TmAgPo2 in No. 113, Po vacancy (V_Po) by r2SCAN+rVV10, against HSE06's band edges (remark: 4f levels left out) → distance of the deepest defect level from a band edge 0.21 eV, defect's donor level, below the conduction-band bottom 0.76 eV, defect's acceptor level, above the valence-band top 0.89 eV